Calculated properties

NiNb4P (P4/mcc)
functional: HISS
D(E) averaged from about 0.4 eV below to about 0.4 eV above EF: 0.587 states/eV per atom

Zn5Rh5Sr2 (Pmmm), neutral Ar at an interstitial site (Ar_i), 24-atom supercell
functional: DFT-PBEsol
D(E) averaged from about 0.4 eV below to about 0.4 eV above EF: 0.625 states/eV per atom

La2MnIr3P4 (P-4m2), Ti substituting for Mn, 1 in 4
functional: DFT (r2SCAN)
D(E) averaged from about 0.4 eV below to about 0.4 eV above EF: 0.376 states/eV per atom
spin polarization near the Fermi level: 7.62 %
net magnetic moment of the simulation cell (spin only): 10.87 μB
maximum local spin moment: 3.750 μB

GaCo3Sc2 (R-3m)
functional: DFT-PBEsol
D(E) averaged from about 0.4 eV below to about 0.4 eV above EF: 1.263 states/eV per atom

PdF5 (C2/c), neutral F vacancy (site 3 of 3), 36-atom cell
functional: rVV10
D(E) averaged from about 0.4 eV below to about 0.4 eV above EF: 0.914 states/eV per atom

AlInCu2Pt2Ti2 (P-4m2), neutral Cu vacancy (V_Cu), 32-atom supercell
functional: hybrid DFT (HSE06)
D(E) averaged from about 0.4 eV below to about 0.4 eV above EF: 0.330 states/eV per atom

A15 AuTa3, vanadium at the Au position, 1 out of 8
functional: hybrid DFT (HSE06)
D(E) averaged from about 0.4 eV below to about 0.4 eV above EF: 0.773 states/eV per atom

Ti5P3 (P63/mcm), Ta at the Ti position (Ta_Ti) (5-fold site), 1 out of 20
functional: DFT (LDA)
D(E) averaged from about 0.4 eV below to about 0.4 eV above EF: 0.871 states/eV per atom

AgPd2Hf (P4/mmm), Sc at the Hf position (Sc_Hf), 1 out of 8
functional: r2SCAN+SOC
D(E) averaged from about 0.4 eV below to about 0.4 eV above EF: 0.316 states/eV per atom

CuNi2Ti (Pmmn)
functional: DFT (r2SCAN)
D(E) averaged from about 0.4 eV below to about 0.4 eV above EF: 0.530 states/eV per atom

VHf4C5 (R-3m), neutral vanadium antisite on the Hf site (site 2 of 2), 30-atom supercell
functional: hybrid DFT (HSE06)
D(E) averaged from about 0.4 eV below to about 0.4 eV above EF: 0.192 states/eV per atom

AlFeRu2 (R-3m)
functional: DFT-PBEsol
D(E) averaged from about 0.4 eV below to about 0.4 eV above EF: 0.705 states/eV per atom
maximum local spin moment: 2.741 μB

AgPd4O8 (C2/m), S at the O position (S_O) (site 2 of 3), 1 out of 16
functional: DFT (r2SCAN)
D(E) averaged from about 0.4 eV below to about 0.4 eV above EF: 0.462 states/eV per atom

MoW2NbS8 (Pmm2), neutral W vacancy (V_W) (site 1 of 2), 24-atom supercell
functional: rev-vdW-DF2
D(E) averaged from about 0.4 eV below to about 0.4 eV above EF: 0.585 states/eV per atom

Nb2CuC (P63/mmc), Mo substituting for Nb, 1 in 16
functional: DFT-PBEsol
D(E) averaged from about 0.4 eV below to about 0.4 eV above EF: 0.650 states/eV per atom

ReKCl6 (Fm-3m)
functional: DFT (LDA)
D(E) averaged from about 0.4 eV below to about 0.4 eV above EF: 0.567 states/eV per atom
spin polarization near the Fermi level: 82.74 %
maximum local spin moment: 1.305 μB

W2Mo5CrN8 (P3m1)
functional: optB86b-vdW
D(E) averaged from about 0.4 eV below to about 0.4 eV above EF: 0.482 states/eV per atom

La2GaAl7 (P4mm)
functional: SG4
D(E) averaged from about 0.4 eV below to about 0.4 eV above EF: 0.448 states/eV per atom

TaNb4TiC6 (P1), S at the C position (S_C) (next to 3 Nb, 1 Ta and 2 Ti), 1 out of 18
functional: r2SCAN+SOC
D(E) averaged from about 0.4 eV below to about 0.4 eV above EF: 0.325 states/eV per atom

W3VS7Se (P3m1), neutral W vacancy (site 3 of 3), 36-atom cell
functional: r2SCAN+D3(BJ)
D(E) averaged from about 0.4 eV below to about 0.4 eV above EF: 0.254 states/eV per atom
spin polarization near the Fermi level: -18.46 %
net magnetic moment of the simulation cell (spin only): 2.94 μB
maximum local spin moment: 0.954 μB

BaGaGe (P63/mmc)
functional: r2SCAN+SOC
D(E) averaged from about 0.4 eV below to about 0.4 eV above EF: 0.415 states/eV per atom

Ag2Au (I41/amd)
functional: DFT-PBEsol
remark: doubtful: it relaxed to a cell whose proportions differ from the given one's by over 8%
D(E) averaged from about 0.4 eV below to about 0.4 eV above EF: 0.298 states/eV per atom

Y6As2PTe3 (P-1)
functional: SCAN+rVV10
D(E) averaged from about 0.4 eV below to about 0.4 eV above EF: 0.338 states/eV per atom

In6ScY (P4/mmm)
functional: r2SCAN+rVV10
D(E) averaged from about 0.4 eV below to about 0.4 eV above EF: 0.398 states/eV per atom

Cr3Si-type PtTi3
functional: DFT-PBEsol
D(E) averaged from about 0.4 eV below to about 0.4 eV above EF: 1.202 states/eV per atom

MoHfSi4 (P4/mmm), neutral Mo vacancy (V_Mo), 24-atom supercell
functional: rev-vdW-DF2
D(E) averaged from about 0.4 eV below to about 0.4 eV above EF: 0.395 states/eV per atom

SnInAg6 (P-6m2), Bi at the Sn position (Bi_Sn), 1 out of 6
functional: DFT-PBEsol
D(E) averaged from about 0.4 eV below to about 0.4 eV above EF: 0.286 states/eV per atom

CoMn2B2 (Cmmm)
functional: optPBE-vdW
D(E) averaged from about 0.4 eV below to about 0.4 eV above EF: 0.704 states/eV per atom
spin polarization near the Fermi level: -15.16 %
maximum local spin moment: 2.192 μB

Zn3AuIr2 (Cmmm)
functional: DFT (LDA)
D(E) averaged from about 0.4 eV below to about 0.4 eV above EF: 0.237 states/eV per atom

hexagonal niobium diboride, F at the B position (F_B), 1 out of 16
functional: DFT-PBEsol
D(E) averaged from about 0.4 eV below to about 0.4 eV above EF: 0.269 states/eV per atom

Sc4GeS2 (P21/m)
functional: hybrid DFT (HSE06)
D(E) averaged from about 0.4 eV below to about 0.4 eV above EF: 0.459 states/eV per atom

CsCl-type RuSi (Pm-3m), Ir substituting for Ru, 1 in 16
functional: DFT (r2SCAN)
D(E) averaged from about 0.4 eV below to about 0.4 eV above EF: 0.205 states/eV per atom